Compound; Space group; Method; Result
trigonal ordered Cs0.5K0.5SnAs; P3m1, #156; GGA-PBEsol; "elastic constant C13 16.35 GPa; elastic constant C33 41.17 GPa; elastic constant C44 16.98 GPa; Poisson's ratio (Hill average) 0.250; longitudinal speed of sound in a polycrystal 3.218 km/s; transverse speed of sound in a polycrystal 1.858 km/s"
orthorhombic GeH3BrClF; Pnma, #62; PET-MAD-S 1.6+D3(BJ) (machine-learned potential); volume 20.3 Å³ per atom